{"compound": "SC16 gallium arsenide", "space_group": "Pa-3, No. 205", "system": "under uniaxial strain of +3% in the [001] direction, other dimensions fixed", "method": "r2SCAN meta-GGA", "mean nearest-neighbour distance [Å]": 2.423, "minimum first-shell distance around As [Å]": 2.423, "longest As–neighbour distance in the first coordination sphere [Å]": 2.555}
{"compound": "A15 V3Ge", "space_group": "Pm-3n, No. 223", "system": "+2.4% shear deformation between [001] and [110]", "method": "r2SCAN meta-GGA", "mean nearest-neighbour distance [Å]": 2.438, "minimum first-shell distance around V [Å]": 2.368, "longest V–neighbour distance in the first coordination sphere [Å]": 2.966}
{"compound": "Rh2O3(II)-type gallium(III) oxide", "system": "+2% (100) biaxial strain, out-of-plane dimension fixed", "method": "r2SCAN meta-GGA", "mean nearest-neighbour distance [Å]": 1.962, "minimum first-shell distance around O [Å]": 1.956, "longest O–neighbour distance in the first coordination sphere [Å]": 2.115}
{"compound": "orthorhombic TiW2Ta", "space_group": "Imm2, No. 44", "system": "in the unit cell of TaW2Mo", "method": "r2SCAN meta-GGA", "mean nearest-neighbour distance [Å]": 2.710, "mean bond length between the Ti site and its 8 nearest neighbours [Å]": 2.794}
{"compound": "tetragonal CuBa2N2", "space_group": "I4/mmm, No. 139", "system": "in the unit cell of Ca2CuN2", "method": "r2SCAN meta-GGA", "mean nearest-neighbour distance [Å]": 2.030, "mean bond length between the Ba site and its 5 nearest neighbours [Å]": 2.514}
{"compound": "Cd3SnS3Se", "space_group": "R3m", "system": "on the lattice of Pb3SnS3Se", "method": "DFT (PBEsol)", "mean nearest-neighbour distance [Å]": 2.637, "mean bond length between the Cd site and its 6 nearest neighbours [Å]": 2.985}
{"compound": "orthorhombic Bi2OS2", "space_group": "Ibam, No. 72", "system": "+1.5% shear deformation between [100] and [001]", "method": "r2SCAN meta-GGA", "mean nearest-neighbour distance [Å]": 2.439, "minimum first-shell distance around Bi [Å]": 2.308, "longest Bi–neighbour distance in the first coordination sphere [Å]": 2.378}
{"compound": "rhombohedral Pb3Mg2", "space_group": "R-3m, No. 166", "system": "+1.2% shear deformation between [0001] and [11-20]", "method": "DFT (PBEsol)", "mean nearest-neighbour distance [Å]": 3.176, "minimum first-shell distance around Pb [Å]": 3.163, "longest Pb–neighbour distance in the first coordination sphere [Å]": 3.572}